Computed values

Crystal & Space group & System & Method & Remark & Result & observed \\
\hline
PbAg2Se2 & P-3m1 & - & hybrid DFT (HSE06) & - & ΔE_f -0.34 eV per atom & - \\
Cs3KAu2AsP & Pm, no. 6 & - & DFT (r2SCAN) & - & ΔE_f -0.59 eV per atom & - \\
WTi2SiC4 & P3m1, no. 156 & - & DFT (r2SCAN) & - & lowest optical-branch frequency at the BZ center (negative for an imaginary mode) 94.85 cm-1 & - \\
ZrTa2C & Cmmm & +2% biaxial strain in the (001) plane & vdW-DF-cx & - & density of states N(E) averaged over approximately E_F ± 0.2 eV 0.541 states/eV per atom; ⟨v_F⟩ 3.462 10⁵ m/s; E(ε) − E(0) 17.19 meV atom⁻¹; average of the two in-plane principal stresses (tension taken as positive) 8.286 GPa & - \\
PbZn3S4 & I-42m & - & DFT-PBEsol & - & electron band mass 0.36 m₀ & - \\
CsInO2 & R-3m, no. 166 & using the RbInO2 cell parameters & evGW0@PBEsol & - & theoretical direct band gap 4.017 eV & - \\
ordered Ta0.75Nb0.25S2 & R-3m, no. 166 & - & r2SCAN+D3(BJ) & - & density of states N(E) averaged over approximately E_F ± 0.4 eV 0.456 states/eV per atom & - \\
ScPS2Se2 & C2, no. 5 & - & PET-OMat-S+D3(BJ) (machine-learned potential) & without LO-TO splitting & maximum zone-center phonon frequency (no LO-TO splitting) 551 cm-1 & - \\
Ba2TcH7 & Cm, no. 8 & - & DFT-PBEsol & doubtful & electron band mass 0.86 m₀ & - \\
SrTi2Pt2 & I4/mmm, no. 139 & using the SrZr2Pt2 cell parameters & PBEsol+DMFT & - & largest local d moment surviving at long times in the paramagnet 0.203 Bohr magnetons; instantaneous d-shell moment (maximum over sites) 1.667 Bohr magnetons; m*/m_band 1.196 & - \\
AgCu2Ga & P-6m2, no. 187 & using the AgCu2Al cell parameters & DFT (r2SCAN) & - & mean nearest-neighbour (NN) spacing 2.600 angstrom; mean Ga-site bond distance (CN = 12) 2.654 angstrom & - \\
InAl4PAs4 & R3m, no. 160 & +3% (0001) biaxial strain & DFT (r2SCAN) & - & atomic volume 24.5 Å³ per atom & - \\
Ba4LiZn3Ge4 & I-42m, no. 121 & - & DFT (r2SCAN) & - & volumetric mass density 5.396 g/cm^3; mean nearest-neighbour (NN) spacing 2.895 angstrom; length of lattice vector a 6.465 angstrom; length of lattice vector c 15.36 angstrom; mean Li-site bond distance (CN = 4) 2.759 angstrom & - \\
SrMgAg2AlIn & C2/m, no. 12 & - & DFT (r2SCAN) & - & density of states N(E) averaged over approximately E_F ± 0.4 eV 0.378 states/eV per atom; maximum phonon frequency at Γ (simulation cell) 273.8 cm-1; mixing enthalpy with respect to P-3m1 SrMgAg2In2 and P-3m1 SrMgAg2Al2 0.136 meV atom⁻¹ & - \\
SnB2TiS6 & R-3, no. 148 & +0.5% (0001) biaxial strain & HSEsol & - & theoretical direct band gap 1.005 eV; E(ε) − E(0) 0.352 meV atom⁻¹; average of the two in-plane principal stresses (tension taken as positive) 0.588 GPa & - \\
PtAl5 & P-3m1 & - & hybrid DFT (HSE06) & - & ΔE_f -0.32 eV per atom & - \\
PbZnSeTe & R3m, no. 160 & - & DFT (r2SCAN) & - & reciprocal of the direction-averaged inverse hole effective mass 0.357 m₀ & - \\
K2TlPO4 & I-42m & - & AM05 & - & electron band mass 0.99 m₀ & - \\
zinc-blende Si0.5Ge0.5 & - & - & AM05 & - & theoretical band gap 0.63 eV & Si0.5Ge0.5 (alloy, amorphous): optical gap 1.45 eV (film, hydrogenated a-Si,Ge:H, about 50 at.% Ge, glow discharge, Tauc plot) \\
CaLu2SbN & P4/mmm, no. 123 & - & DFT-PBEsol & without LO-TO splitting & maximum zone-center phonon frequency (no LO-TO splitting) 417 cm-1 & - \\
Au3Zn2Al & Cmmm & at 7.5 GPa & PET-OMat-S (machine-learned potential) & - & atomic volume 15.4 Å³ per atom & - \\
ordered Mg0.2Cd0.8S & R3m, no. 160 & - & vdW-DF2 & - & lowest optical-branch frequency at the BZ center (negative for an imaginary mode) 29.80 cm-1 & - \\
TaRh & P4/mmm & on the lattice of TaPt & DFT (LDA) & - & lowest optical-branch frequency at the BZ center (negative for an imaginary mode) 125.1 cm-1 & - \\
Pd3Cu2In & P-6m2, no. 187 & - & r2SCAN+SOC & - & ΔE_f 0.09 eV per atom & - \\